ScSbSe2 [Pnma] (no spin) was studied in r2SCAN+rVV10, where its calculated smallest direct band-gap energy Eg,dir equals 1.22 eV.

Within r²SCAN, TeO3 [Im-3, no. 204] is found to have a calculated smallest direct band-gap energy Eg,dir of 1.81 eV.

Cd3Mn5O8 [I-43m] was studied in r2SCAN+U, where its calculated smallest direct band-gap energy Eg,dir equals 0.15 eV.

Within HSE06, LiInGe2P4 [I-4, no. 82] is found to have a calculated smallest direct band-gap energy Eg,dir of 2.00 eV, a D_calc of 3.79 g/cc and a decomposition energy (negative if stable) of 8 meV per atom.

Within r2SCAN+U, FeF3 [P6/mmm, no. 191] is found to have a calculated smallest direct band-gap energy Eg,dir of 3.78 eV.

AlCrO2 [R-3m] was studied in HSE06, where its calculated smallest direct band-gap energy Eg,dir equals 0.56 eV, its D_calc equals 4.41 g/cc and its decomposition energy (negative if stable) equals 92 meV per atom.

Within r2SCAN+rVV10, ZnBe2Se3 [Pna21, no. 33] is found to have a calculated smallest direct band-gap energy Eg,dir of 3.49 eV.

MgBe3O4 [Cmc21, no. 36] was studied in HSE06, where its calculated smallest direct band-gap energy Eg,dir equals 6.40 eV, its D_calc equals 3.15 g/cc and its decomposition energy (negative if stable) equals 67 meV per atom.

ZnO [Cmmm] was studied in HSE06, where its calculated smallest direct band-gap energy Eg,dir equals 2.32 eV. Experimentally, ZnO (P63mc) has a band gap of 3.44 eV.

(NH4)2K3Al4TaF22 [P1, no. 1] was studied in HSE06, where its calculated smallest direct band-gap energy Eg,dir equals 6.70 eV and its D_calc equals 2.95 g/cc.

Within r²SCAN, BaBiSnF7 [P-1] is found to have a calculated smallest direct band-gap energy Eg,dir of 3.89 eV.

Within r²SCAN, Sr3RhO5 [Immm, no. 71] is found to have a calculated smallest direct band-gap energy Eg,dir of 0.38 eV.

Within r²SCAN, BaGe2NbN5 [P21, no. 4] is found to have a calculated smallest direct band-gap energy Eg,dir of 2.54 eV.

Within HSE06, Cr3Ta7O19 [Pm, no. 6] is found to have a calculated smallest direct band-gap energy Eg,dir of 0.71 eV.

In4WO5 [P-1, no. 2] was studied in r²SCAN, where its calculated smallest direct band-gap energy Eg,dir equals 0.43 eV.

Within r2SCAN+rVV10, Mn2HfSe4 [P4122, no. 91] is found to have a calculated smallest direct band-gap energy Eg,dir of 0.62 eV.

Within r2SCAN+rVV10, Fe2ScSbS5 [P-1, no. 2] is found to have a calculated smallest direct band-gap energy Eg,dir of 0.61 eV.

Within r2SCAN+rVV10, GaSiSbSe [R3m, no. 160] is found to have a calculated smallest direct band-gap energy Eg,dir of 0.92 eV.

Rb2CuPd2S4 [Fmmm] was studied in HSE06, where its calculated smallest direct band-gap energy Eg,dir equals 1.55 eV.

Within r²SCAN, MgAl2TiO6 [P63mc, no. 186] is found to have a calculated smallest direct band-gap energy Eg,dir of 3.80 eV.

FeGa2S5 [Pmn21, no. 31] was studied in r2SCAN+rVV10, where its calculated smallest direct band-gap energy Eg,dir equals 1.29 eV.

MoSe3 [P21, no. 4] was studied in r2SCAN+rVV10, where its calculated smallest direct band-gap energy Eg,dir equals 1.26 eV.

Cu3VO6 [P-1] was studied in HSE06, where its calculated smallest direct band-gap energy Eg,dir equals 2.35 eV and its D_calc equals 5.15 g/cc.

Within HSE06, Ti3TcO8 [C222, no. 21] is found to have a calculated smallest direct band-gap energy Eg,dir of 2.41 eV.